[HSE06 ΔSCF on r2SCAN geometries] c-BN, C_B–V_B, charge -2, atom: N with 1 C at 1.39 Å and 2 B at 1.51 Å, 1.4 Å from the defect (remark: such values missed their lab check): core-level N 1s binding-energy shift (relative to the perfect crystal) = -2.20 eV
[PBEsol ΔSCF on r2SCAN+rVV10 geometries] 0.25 ML O(hcp)/Ru(0001)-(2×2), N atom (in C6H18HfN3; bonded to 2 C and Hf, and to Ru of the surface) of the adsorbed product of the step Hf(NMe2)4 → Hf(NMe2)3* + NMe2*, coverage 0.99 per nm² (remark: not checked against measurements; the product may have lower forms): core-level N 1s binding-energy shift (relative to N bonded to 2 C and Hf in gaseous Hf(NMe2)4, after adding the adsorbate-free surface's work function) = 0.57 eV